DFT results

[PBEsol] scheelite-type bismuth arsenate: CBM effective mass = 0.58 m0
[WC] SbNiF₆ in No. 148 (remark: doubtful: it relaxed to a cell whose proportions differ from the given one's by over 8%): net spin moment = 0.15 μB per atom